According to DFT (r2SCAN), the (331) facet of Heusler LiNi2Sn (NSP calculation) has a specific surface energy of 1.19 J/m^2.
According to DFT (r2SCAN), the (10-17) facet of NiGeO3 in R-3, No. 148 has a specific surface energy of 1.24 J/m^2.
According to DFT (r2SCAN), the (100) surface of TaCoNi2 in Amm2 has a specific surface energy of 2.54 J/m^2.
At the DFT (r2SCAN) level, the (101) surface of MgCoAl4 in Pmma (no spin) shows a specific surface energy of 1.27 J/m^2.
According to DFT (r2SCAN), the (201) facet of Sc3CoGe2 in Pnma, No. 62 has a specific surface energy of 1.39 J/m^2.
At the DFT (r2SCAN) level, the (221) facet of L12 Mn3Ge in Pm-3m, No. 221 shows a specific surface energy of 1.49 J/m^2.
At the DFT (r2SCAN) level, the (001) facet of CuMgInTe3 in P-4, No. 81 shows a specific surface energy of 0.52 J/m^2.
According to DFT (r2SCAN), the (110) facet of Mg8Hg16Cd7ZnS32 in I-42m, No. 121 has a specific surface energy of 0.40 J/m^2.
At the r2SCAN+rVV10 level, the (0001) surface of PbGeTeO6 in P312 shows a specific surface energy of 0.59 J/m^2.
According to DFT (r2SCAN), the (201) surface of LaPd4As2 in P42/mnm has a specific surface energy of 1.15 J/m^2.
At the r2SCAN+rVV10 level, the (100) surface of Mg2CdSeS2 in Cmc21 shows a specific surface energy of 0.58 J/m^2.
According to DFT (r2SCAN), the (001) facet of KCuPdSe5 in P2_1/m, No. 11 has a specific surface energy of 0.24 J/m^2.
According to DFT (r2SCAN), the (110) surface of Na2PtH2F8 in C2/m has a specific surface energy of 0.23 J/m^2.
According to DFT (r2SCAN), the (10-11) surface of CoAs in P63/mmc has a specific surface energy of 1.19 J/m^2.
According to DFT (r2SCAN), the (001) facet of Ag8Hg4NiGe3O16 in P1, No. 1 has a specific surface energy of 0.57 J/m^2.
At the DFT (r2SCAN) level, the (101) facet of ThMn4Al8 in I4/mmm, No. 139 shows a specific surface energy of 1.62 J/m^2.
According to DFT (r2SCAN), the (100) facet of Fe8Co in I4/mmm, No. 139 has a specific surface energy of 2.46 J/m^2.
At the r2SCAN+rVV10 level, the (111) facet of Na3SbTe3 in P2_13, No. 198 shows a specific surface energy of 0.36 J/m^2.
At the DFT (r2SCAN) level, the (001) facet of ThMgPb in I4/mmm, No. 139 shows a specific surface energy of 1.02 J/m^2.
According to DFT (r2SCAN), the (111) facet of TaVNi in Amm2, No. 38 (NSP calculation) has a specific surface energy of 2.96 J/m^2.
At the r2SCAN+rVV10 level, the (311) facet of zirconium dodecaboride in Fm-3m, No. 225 shows a specific surface energy of 3.20 J/m^2.
According to r2SCAN+rVV10, the (010) facet of InAsTe3 in Cmc2_1, No. 36 has a specific surface energy of 0.15 J/m^2.
According to DFT (r2SCAN), the (110) surface of ZrOS in P213 has a specific surface energy of 0.95 J/m^2.
At the DFT (r2SCAN) level, the (10-10) facet of Ti8Hg4CN3 in P-3m1, No. 164 shows a specific surface energy of 1.68 J/m^2.
At the DFT (r2SCAN) level, the (111) surface of ZnAl3 in Pm-3m shows a specific surface energy of 0.83 J/m^2.
According to DFT (r2SCAN), the (101) facet of Ho2Al3 in Fdd2, No. 43 has a specific surface energy of 1.38 J/m^2.
At the DFT (r2SCAN) level, the (20-23) facet of Ba3SrTa2O9 in P6_3/mmc, No. 194 (remark: perhaps lowered by a distortion) shows a specific surface energy of 1.00 J/m^2.
According to DFT (r2SCAN), the (001) facet of Ni2Pd in I4/mmm, No. 139 has a specific surface energy of 1.96 J/m^2.
According to r2SCAN+rVV10, the (10-10) facet of Pd2SbPo in P-6m2, No. 187 has a specific surface energy of 0.83 J/m^2.
At the r2SCAN+rVV10 level, the (111) facet of nickel monoboride in Cmcm, No. 63 (NSP calculation) shows a specific surface energy of 2.02 J/m^2.
At the DFT (r2SCAN) level, the (001) facet of SrSn3Se4 in Pm, No. 6 (remark: may be polar) shows a specific surface energy of 0.23 J/m^2.
At the DFT (r2SCAN) level, the (110) surface of CdSiP2 in I-42d shows a specific surface energy of 0.81 J/m^2.